At the HSE06 hybrid DFT level, orthorhombic K2PdF3Br(010) surface (Amm2) (film thickness 14.8 Å) shows an ionization potential of 5.57 eV.

At the r2SCAN meta-GGA level, orthorhombic Cu2NiO3(100) surface (Pmmn) (film thickness 7.9 Å) (remark: not the ground state) shows an ionization potential of 4.80 eV.